Simulation summary

rhombohedral LaFeO$_3$, +2% axial strain along [11$\bar{2}$0] at fixed cross-section by LDA (remark: doubtful: the cells may differ in a second way, such as a distortion that only some of them made, so their differences needn't come from the stated change) -> N(E) within ~0.2 eV of E$_F$ 0.480 states/eV per atom, spin polarisation near the Fermi level -47.21 %
tetragonal CdCoOS in P4/nmm, tetragonal by PBEsol -> N(E) within ~0.2 eV of E$_F$ 0.659 states/eV per atom, spin polarisation near the Fermi level -25.22 %, max. atomic spin moment m$_s$ 0.768 μB
trigonal MoSiO$_2$ in P3m1, trigonal, at a pressure of 4 GPa by LDA -> N(E) within ~0.2 eV of E$_F$ 0.303 states/eV per atom, Fermi velocity averaged over the Fermi surface 5.727 10⁵ m/s
hexagonal UPt$_2$Sn in P6$_3$/mmc, hexagonal, (0001) in-plane biaxial strain of +0.8% by LDA -> N(E) within ~0.2 eV of E$_F$ 1.560 states/eV per atom, spin polarisation near the Fermi level 36.73 %, max. atomic spin moment m$_s$ 0.918 μB, strain energy per atom 1.199 meV atom⁻¹, mean in-plane stress σ$_∥$ (positive = tensile) 1.208 GPa
tetragonal ZnMnSi in P4/nmm, tetragonal by OFR2 (remark: not the ground state) -> N(E) within ~0.2 eV of E$_F$ 0.509 states/eV per atom, spin polarisation near the Fermi level -15.86 %, max. atomic spin moment m$_s$ 2.074 μB
Mg2Ni2Si3 in C2/m by PBEsol -> N(E) within ~0.2 eV of E$_F$ 0.298 states/eV per atom
hexagonal Zr$_6$RuGa$_2$ in P$\bar{6}$2m, hexagonal by OFR2 -> N(E) within ~0.2 eV of E$_F$ 1.007 states/eV per atom
hexagonal TiPo in P6$_3$/mmc, hexagonal by PBEsol+SOC (remark: doubtful: the average over energy may be far from the value at the Fermi level itself, and can even change the other way) -> N(E) within ~0.2 eV of E$_F$ 1.052 states/eV per atom
tetragonal CaVMnP$_2$ in I$\bar{4}$m2, tetragonal by HSE06 (remark: doubtful) -> N(E) within ~0.2 eV of E$_F$ 0.243 states/eV per atom, spin polarisation near the Fermi level -94.23 %, max. atomic spin moment m$_s$ 3.679 μB
rhombohedral Sc$_4$Pt$_3$In in R$\bar{3}$m, rhombohedral by PBEsol -> N(E) within ~0.2 eV of E$_F$ 0.672 states/eV per atom, G$_{Hill}$ 33.99 GPa, modulus of elasticity (Hill average) 93.64 GPa, c$_{11}$ 187.8 GPa, c$_{12}$ 110.0 GPa, c$_{13}$ 88.48 GPa
Gd3Te2F4 in I4/mmm by PBEsol -> N(E) within ~0.2 eV of E$_F$ 3.176 states/eV per atom, spin polarisation near the Fermi level -98.41 %, G$_{Hill}$ 30.93 GPa, modulus of elasticity (Hill average) 81.41 GPa, c$_{11}$ 128.6 GPa, c$_{12}$ 56.17 GPa
ScCu2GeP in I4mm by optB88-vdW -> N(E) within ~0.2 eV of E$_F$ 0.485 states/eV per atom
trigonal HfZrTaSe$_6$ in P3m1, trigonal, (0001) in-plane biaxial strain of -0.5% by HSE06+D3(BJ) -> N(E) within ~0.2 eV of E$_F$ 0.231 states/eV per atom
Sc4ZrFe5 in P4/mmm, at 4 GPa by PBEsol -> N(E) within ~0.2 eV of E$_F$ 1.219 states/eV per atom, max. atomic spin moment m$_s$ 0.923 μB
CuNiSn8 in C222 by r²SCAN (remark: doubtful) -> N(E) within ~0.2 eV of E$_F$ 0.369 states/eV per atom
tetragonal Y$_5$OSe$_4$ in I4/m, tetragonal by LDA -> N(E) within ~0.2 eV of E$_F$ 0.549 states/eV per atom
hexagonal CaMgGa$_4$ in P6/mmm, hexagonal, using the SrMgGa$_4$ cell parameters by vdW-DF-cx -> N(E) within ~0.2 eV of E$_F$ 0.402 states/eV per atom
trigonal VTaSiC$_3$ in P3m1, trigonal by r²SCAN -> N(E) within ~0.2 eV of E$_F$ 0.432 states/eV per atom
rhombohedral LaScP$_2$ in R$\bar{3}$m, rhombohedral by r²SCAN -> N(E) within ~0.2 eV of E$_F$ 0.088 states/eV per atom
orthorhombic Ca$_3$Cu$_2$O$_5$ in Immm, orthorhombic, (010) in-plane biaxial strain of +1% by MS1 -> N(E) within ~0.2 eV of E$_F$ 0.234 states/eV per atom
hexagonal Fr$_3$Bi in P6$_3$/mmc, hexagonal by r²SCAN -> N(E) within ~0.2 eV of E$_F$ 0.573 states/eV per atom
orthorhombic TaSe$_2$ in Fmm2, orthorhombic, (010) in-plane biaxial strain of -2% by rVV10 -> N(E) within ~0.2 eV of E$_F$ 0.844 states/eV per atom, Fermi velocity averaged over the Fermi surface 2.531 10⁵ m/s, strain energy per atom 11.50 meV atom⁻¹, mean in-plane stress σ$_∥$ (positive = tensile) -4.115 GPa
orthorhombic Sr$_4$AuZn$_3$ in Pmm2, orthorhombic, (001) in-plane biaxial strain of -2% by vdW-DF-C09 -> N(E) within ~0.2 eV of E$_F$ 0.711 states/eV per atom, mean in-plane stress σ$_∥$ (positive = tensile) -1.185 GPa
cubic Mn$_2$CoSn in F$\bar{4}$3m, cubic, at a pressure of 15 GPa by LDA -> N(E) within ~0.2 eV of E$_F$ 0.988 states/eV per atom, Fermi velocity averaged over the Fermi surface 1.122 10⁵ m/s, spin polarisation near the Fermi level 88.95 %, max. atomic spin moment m$_s$ 2.468 μB
rhombohedral Hf$_3$Mo$_2$C$_2$N$_3$ in R3m, rhombohedral, at a pressure of 5 GPa by r²SCAN -> N(E) within ~0.2 eV of E$_F$ 0.352 states/eV per atom
hexagonal Y$_3$PdNiCuSi$_3$ in P$\bar{6}$, hexagonal, (0001) in-plane biaxial strain of +1.2% by r2SCAN+rVV10 -> N(E) within ~0.2 eV of E$_F$ 0.286 states/eV per atom, strain energy per atom 2.368 meV atom⁻¹, mean in-plane stress σ$_∥$ (positive = tensile) 1.859 GPa
SnAu in Pm-3m by OFR2 -> N(E) within ~0.2 eV of E$_F$ 0.423 states/eV per atom, Fermi velocity averaged over the Fermi surface 12.44 10⁵ m/s, E − E(P63/mmc) 195.3 meV atom⁻¹
tetragonal Cu$_2$CrGeSe$_4$ in I$\bar{4}$2m, tetragonal by PBEsol -> N(E) within ~0.2 eV of E$_F$ 0.479 states/eV per atom, spin polarisation near the Fermi level 70.39 %, max. atomic spin moment m$_s$ 3.417 μB
cubic TaMo$_2$ in Fd$\bar{3}$m, cubic by r²SCAN -> N(E) within ~0.2 eV of E$_F$ 0.939 states/eV per atom, G$_{Hill}$ 58.33 GPa, modulus of elasticity (Hill average) 162.2 GPa, c$_{11}$ 299.4 GPa, c$_{12}$ 219.2 GPa, c$_{44}$ 75.01 GPa
hexagonal LiAl$_2$B$_6$ in P6/mmm, hexagonal by SCAN -> N(E) within ~0.2 eV of E$_F$ 0.144 states/eV per atom
In4P in P-3m1 by PBEsol -> N(E) within ~0.2 eV of E$_F$ 0.284 states/eV per atom
Ba2SnBi5 intermetallic in I4mm, constrained to the Ba2AlBi5 lattice by PBEsol -> N(E) within ~0.2 eV of E$_F$ 0.456 states/eV per atom, G$_{Hill}$ 18.90 GPa, modulus of elasticity (Hill average) 48.83 GPa, c$_{11}$ 81.57 GPa, c$_{12}$ 24.71 GPa, c$_{13}$ 26.84 GPa